PbCa₃S₄ (P4/mmm) was studied in DFT (LDA), where its volume equals 22.7 Å³/atom. InCdMgKSe₂S₂ (C2) was studied in MACE-MPA-0 (machine-learned potential), where its volume equals 29.3 Å³/atom. ScYB₄ (Immm) was studied in SevenNet-0 (machine-learned potential), where its volume equals 11.1 Å³/atom. Within OFR2, InGa3As4 (P-4m2) is found to have a volume of 23.8 Å³/atom.